MgAuBiTe3 (space group P2_1/m, monoclinic) by PBEsol (remark: without LO-TO splitting) → top optical phonon 259 cm-1
VPd5Cu4 (space group P4/mmm) by PBEsol (remark: without LO-TO splitting) → top optical phonon 251 cm-1
TiFeIrGa (space group F-43m, cubic) by MACE-MPA-0 (machine-learned potential) (remark: without LO-TO splitting) → top optical phonon 225 cm-1
Ir4Ni (space group R-3m, rhombohedral) by PET-OMat-S (machine-learned potential) (remark: without LO-TO splitting) → top optical phonon 252 cm-1
SrPtTeO6 (space group P312, trigonal) by MACE-MPA-0 (machine-learned potential) (remark: without LO-TO splitting) → top optical phonon 610 cm-1
RbNaTlBi (space group R3m) by PBEsol (remark: without LO-TO splitting) → top optical phonon 191 cm-1
CaO4 (space group P2/m, monoclinic) by PBEsol (remark: without LO-TO splitting) → top optical phonon 1434 cm-1
Mg2CdZn2Se5 (space group R3m, rhombohedral) by SevenNet-0 (machine-learned potential) (remark: without LO-TO splitting) → top optical phonon 290 cm-1